First-principles data

compound  symmetry  case  functional  remark  E(4+/2+) - E_VBM [eV]
Al3GaP4  No. 215  point defect Si_i, ordered alloy  G0W0@r2SCAN + r2SCAN relaxation energies  a lower state may be missing; the guest may have taken a host atom's site; an unsure finite-size correction; not converged with the cell's size; not checked against measurements  0.69